Q: What does r²SCAN give for cubic Fe1 Mo1 Ta2 (space group #225)?
A: The modulus of rigidity is 107 GPa and the Young's modulus (Y) is 276 GPa.

Task: estimate the r2SCAN+rVV10 result for trigonal As2 Ga1 Ge2 Li1 Si5 (space group #157).
Answer: modulus of rigidity 32 GPa and Young's modulus (Y) 83 GPa